| Formula | Case | Theory | Remark | Result |
|---|---|---|---|---|
| bare monoclinic HfO2(-111) | one impact of a neutral 50 eV Ne atom, incident along the normal, on a line that passes 0.80 Å from O 1.2 Å below the top and 1.59 Å from Hf 1.2 Å below the top, slab at 0 K, at the moment of the greatest force on the projectile | r2SCAN molecular dynamics | one trajectory, not a mean | force on the projectile 50.7 eV/Å; distance from the projectile to the nearest O atom 1.27 Å; depth of the projectile (below the host's highest atom, negative above it) 0.42 Å; kinetic energy of the projectile 27.40 eV |
| MgO(100) surface without adsorbates | one impact of a neutral 25 eV Ar atom, incident along the normal, aimed at a point 0.1 Å from the middle of the widest gap between the top atoms, on a line that passes 1.40 Å from O at the top and 1.45 Å from Mg at the top, slab at 0 K, at the moment of the greatest force on the projectile | r2SCAN molecular dynamics | one trajectory, not a mean | force on the projectile 22.7 eV/Å; distance from the projectile to the nearest Mg atom 1.82 Å; depth of the projectile (below the host's highest atom, negative above it) -0.93 Å |